Simulation summary

r2SCAN meta-GGA run on Rh3Te2 (Cmcm), (110) surface, ending in half a plane of Te over Te finished: mean in-plane tensile surface stress = 1.3 N/m
r2SCAN meta-GGA run on ZnCuY (No. 12), (20-1) slab, outermost layer Y, subsurface Zn finished: mean in-plane tensile surface stress = 1.1 N/m